{"formula": "ordered Hf0.5Zr0.5O2", "sg": "P21", "case": "cadmium at the hafnium position, alloy with an ordered atomic arrangement", "xc": "r2SCAN with HSE06 band edges", "remark": "a further charge may be stable", "highest stable charge [e]": 0.00, "lowest stable charge [e]": -2}
{"formula": "rutile SnO2", "sg": "P42/mnm", "case": "N on O's site, net spin 1 μB at charge 0 and 0 μB at charge -1", "xc": "DD-r2SCAN + one-dimensional multiphonon theory with HSE06 coupling", "remark": "other routes probably dominate; depends on where the coupling is taken; such values missed their lab check badly, and real capture can be far faster", "direct multiphonon capture cross-section at 300 K (electron capture at charge 0) [cm²]": 2.3e-19}
{"formula": "Re_i in amorphous Ti38B25N37", "case": "initial guess: largest voids, structure relaxed, mean across sites", "xc": "RPBE on r2SCAN geometries", "remark": "the same calculation in r2SCAN missed its lab check; a learned potential made the glass; other atoms move most in some hops; single hops understate the barrier to diffusion", "barrier of the easiest single hop [eV]": 1.90, "solution energy at the easiest hop's saddle (against bulk Re) [eV]": 2.97}
{"formula": "the Σ5 (001) twist grain boundary in rock-salt HfN", "xc": "r2SCAN + Landauer transport", "remark": "this method missed its lab check on pure metals' clean boundaries; may not be converged", "specific resistance [fΩ m²]": 1.31, "mean electron reflection probability [%]": 58.4, "Landauer conductance per area [×10¹⁵ S/m²]": 0.4447}
{"formula": "hydroxylated monoclinic HfO2(001), with 7.6 bridging OH per nm²", "case": "band of the Mo-O stretch of O bonded to Mo (one mode per cell) at the reacting site after the step O-H* + O-MoO2Cl* → (O)2MoO2* + HCl (earlier: MoO2Cl2 binds at O-H and loses Cl as HCl), 1.1 nm² cell", "xc": "r2SCAN+rVV10", "remark": "such values missed their lab check in r2SCAN+rVV10; the product may have lower forms", "harmonic wavenumber [cm-1]": 1021, "harmonic wavenumber with D in place of H [cm-1]": 1020}
{"formula": "4H-SiC(0001), with one OH on each top Si atom", "case": "C atom (bonded to 3 H and N; one of 8 alike) of intact adsorbed Zr(NMe2)4, coverage 1.02 per nm²", "xc": "PBEsol ΔSCF on r2SCAN+rVV10 geometries", "remark": "not checked against measurements; an idealized termination; at best metastable, as a reacted form is lower", "core-level C 1s binding-energy shift (relative to C bonded to 3 H and N in gaseous Zr(NMe2)4, a mean over 8 such atoms) [eV]": -0.62}
{"formula": "O vacancy near the interface of a-Al2O3 on ML MoS2", "case": "3.7 Å from interface 1 in a-Al2O3, coordinated by 3 Al", "xc": "TASK", "remark": "one site in one model; includes a wider rearrangement of the stack; the defect moves or rebonds away from this site; not converged with the cell's size; a lower structure may be missing; the same calculation in HSE06 missed its lab check", "effective correlation energy U (charge +1) [eV]": -2.32}
{"formula": "In_i in amorphous TaN", "case": "initial guess: largest voids, structure relaxed, mean across sites", "xc": "RPBE on r2SCAN geometries", "remark": "the same calculation in r2SCAN missed its lab check; a learned potential made the glass; an estimate, as the glass settled further at some sites; single hops understate the barrier to diffusion", "solution energy at the easiest hop's saddle (against bulk In) [eV]": 5.42}
{"formula": "amorphous indium gallium oxide with an atomic In:Ga ratio of 1:2", "case": "Ga atom (bonded to 4 O at 1.79 to 1.92 Å), no defects, quench #4", "xc": "LAK on r2SCAN geometries", "remark": "such values missed their lab check; a learned potential made the glass", "quadrupole coupling C_Q of ⁷¹Ga [MHz]": -24.2}
{"formula": "ZrO2 + 6.25 at.% Ga (cation basis), orthorhombic Pbca, antipolar, with 1.56% of O sites empty to balance the dopant charge", "case": "in-plane lattice fixed to the polar phase's (111) plane at -3% biaxial strain, most stable orientation of this phase, one Zr30Ga2O63 special quasirandom structure", "xc": "DFT-PBEsol", "remark": "not checked against measurements", "shortest edge of the pseudocubic cell [Å]": 4.959, "middle edge of the pseudocubic cell [Å]": 5.032, "longest edge of the pseudocubic cell [Å]": 5.184}
{"formula": "amorphous indium zinc oxide with an atomic In:Zn ratio of 1:3", "case": "In atom (bonded to 4 O; 2.80 Å from the defect) at interstitial H (charge -1; as a hydroxyl; nearest metals Zn at 2.3 Å, Zn at 2.4 Å, Zn at 2.4 Å, In at 2.7 Å and Zn at 2.8 Å)", "xc": "HSE06 on r2SCAN geometries", "remark": "such values missed their lab check, which had only other elements; a learned potential made the glass; it may ionize in a larger cell; metals trap two of the electrons, and in HSE06 such forms are almost never as stable as charge +1; includes a lasting rearrangement of the glass; the sign means little, as η is near 1", "quadrupole coupling C_Q of ¹¹⁵In [MHz]": -169}
{"formula": "B1 magnesium monoxide", "case": "complex of titanium at the magnesium position and an oxygen vacancy, charge 0, spin 1, about C4v symmetry, nucleus: Mg with 6 O at 2.09 to 2.11 Å, 3.07 Å from the atom with the most spin, mean of 4 alike", "xc": "PBEsol on HSE06 geometries", "remark": "the isotropic part lacks core polarization", "isotropic ²⁵Mg hyperfine coupling a [MHz]": -0.62, "axial ²⁵Mg hyperfine coupling b (A∥ = a + 2b) [MHz]": -0.14}
{"formula": "water-mediated, AcOH-assisted scission of the Si–N bond in Si(NH2)3–N(SiH3)2 (silicon nitride cluster model) in aqueous solution", "case": "1 M etchant, 3 more waters treated explicitly, associative channel", "xc": "LC-ωPBE-D3(BJ)/SMD//B3LYP-D4", "remark": "this method missed its lab check; the change with temperature is unreliable; probably overstates the barrier, as another protonated group would leave first; ωB97M-V's Si-N barriers are far below those from measured etch rates", "log10 of the Eyring rate per bond in s⁻¹ (80 °C, 1 mol/L of etchant)": 3.7}
{"formula": "alpha-aluminium oxide", "sg": "R-3c", "case": "complex of hafnium at the aluminum position and magnesium at the aluminum position, charge +1, spin 1/2, about C1 symmetry, nucleus: Hf with 6 O at 1.97 to 2.14 Å, part of the defect, 4.34 Å from the atom with the most spin", "xc": "PBEsol on HSE06 geometries", "remark": "the isotropic part lacks core polarization", "isotropic ¹⁷⁷Hf hyperfine coupling a [MHz]": 0.06, "axial ¹⁷⁷Hf hyperfine coupling b (A∥ = a + 2b) [MHz]": 0.78}
{"formula": "W2C", "sg": "P-31m", "case": "Ta migration by the interstitial mechanism", "xc": "RPBE on r2SCAN geometries", "remark": "not checked against measurements", "migration barrier (along [001]) [eV]": 1.80, "migration barrier (in all three dimensions) [eV]": 1.85, "solution energy at the highest saddle (against bulk Ta) [eV]": 7.12, "energy of the true interstitial above the lowest form, where it takes a host atom's site [eV]": 0.78, "migration barrier as a true interstitial, never resting on a host atom's site [eV]": 1.07}
{"formula": "zinc-blende ZnS(110) with a monolayer of H2S (one per top-layer Zn) that is one-third dissociated to SH and H", "case": "O atom (in HO2; bonded to O, and to S of the surface) of reacted O3 (split into HO2 (with H from the slab, on S) and HOS (with SH from the slab, on Zn)), at a coverage of 0.82/nm²", "xc": "HSE06 ΔSCF on r2SCAN+rVV10 geometries", "remark": "not checked against measurements; the surface is metastable, as it has a lower form; other products may be lower; less sure, as electrons probably drifted into a level that the hole pulls down", "core-level O 1s binding-energy shift (relative to O bonded to O in gaseous O3) [eV]": -2.18}
{"formula": "β-Si3N4", "sg": "P63/m", "case": "Al on Si's site next to C on Si's site, net spin 0 μB at charge -1 and 1 μB at charge -2", "xc": "DFT (r2SCAN)", "remark": "the pair isn't bound at some charges; this method missed its lab check", "transition level above valence band (-1/-2) [eV]": 3.82, "transition level below conduction band (-1/-2) [eV]": 1.17}
{"formula": "Y", "sg": "P63/mmc", "case": "cleavage on the (10-10) plane, cut between atomic planes 2.13 Å apart", "xc": "DFT (r2SCAN)", "remark": "a lower, probably false magnetic state was set aside", "rigid separation energy (at a rigid opening of 0.15 Å) [J/m²]": 0.026, "rigid separation energy (at a rigid opening of 0.3 Å) [J/m²]": 0.095, "rigid separation energy (at a rigid opening of 0.45 Å) [J/m²]": 0.190, "rigid separation energy (at a rigid opening of 0.6 Å) [J/m²]": 0.301, "rigid separation energy (at a rigid opening of 0.8 Å) [J/m²]": 0.467, "rigid separation energy (at a rigid opening of 1.05 Å) [J/m²]": 0.691}
{"formula": "reaction Si3H8* → SiH3SiH2SiH2* + H* on Si-terminated CoSi2(111) precovered with 2.7 Me-amd per nm²", "case": "1.49 nm² cell, Me-amd: N,N'-dimethylacetamidinate", "xc": "rev-vdW-DF2", "remark": "the layer has a lower arrangement that the search missed", "Si-H distance in the transition state (breaking bond) [Å]": 1.72, "magnitude of the transition state's imaginary frequency (rigid slab) [cm-1]": 444, "net Bader charge on the adsorbate in the transition state [e]": -0.40, "zero-point correction to the forward barrier [eV]": -0.07}
{"formula": "gaseous Ge(NH2)(dmamp)", "case": "name: amido(1-dimethylamino-2-methyl-2-propoxo)germanium", "xc": "r2SCAN-D4//ωB97X-D3(BJ)", "remark": "not checked against measurements; the ion is at best metastable", "anion vertical detachment energy (the anion is rearranged) [eV]": 0.72}
{"formula": "zircon-type ZrSiO4", "case": "ruthenium in an interstitial position", "xc": "r2SCAN with HSE06 band edges", "remark": "a lower state may be missing; a charge may not be stable; such peaks were too low in GaN", "emission peak if radiative (hole capture at charge +1) [eV]": 2.29}
{"formula": "Ni(iPr-amd)2 adsorbed on Al-terminated NiAl(100)", "case": "iPr-amd: N,N'-diisopropylacetamidinate", "xc": "rev-vdW-DF2", "remark": "this method missed its lab check on binding energies; an adsorbed state has a lower form, perhaps behind a barrier; some starts fell apart, so it may be short-lived", "harmonic free energy of adsorption at 10 Pa (200 °C) [eV]": 0.40, "harmonic free energy of adsorption at 10 Pa (300 °C) [eV]": 0.72, "harmonic free energy of adsorption at 10 Pa (400 °C) [eV]": 1.03}
{"formula": "bare monoclinic ZrO2(-111)", "case": "reaction ZnEt2 → ZnEt* + Et* (dissociative adsorption), 1.33 nm² cell", "xc": "rev-vdW-DF2//r2SCAN+rVV10", "remark": "r2SCAN+rVV10 missed its lab check on barriers; a lower path may exist; the saddle may be that of another motion", "activation barrier (from the adsorbed state) [eV]": 0.64, "transition-state energy (relative to the separated reactants) [eV]": -0.51, "reverse barrier [eV]": 0.06, "overall barrier (largest rise from any state to a later one) [eV]": 0.64}
{"formula": "tetragonal (P42/nmc) Hf0.5Zr0.5O2 with Ga on 6.25% of the cation sites and P on 6.25% of the cation sites", "case": "stress-free, one quasi-random Hf14Zr14Ga2P2O64 cell", "xc": "DFT-PBEsol", "remark": "not checked against measurements; the tetragonal cell is distorted, and is tetragonal only on average", "shortest edge of the pseudocubic cell [Å]": 5.039, "middle edge of the pseudocubic cell [Å]": 5.069, "longest edge of the pseudocubic cell [Å]": 5.190}